DFT results

compound	space group	system	theory	local magnetic moment on Mo [Bohr magnetons]
Rh	Fm-3m	solute Mo on the (111) surface, unreconstructed, with the B step (close-packed, with a triangular microfacet), on the vicinal (332) surface with terraces 12.3 Å wide, one Mo per 8.0 Å of step, with Mo attached to the step as an adatom	PBEsol	0.0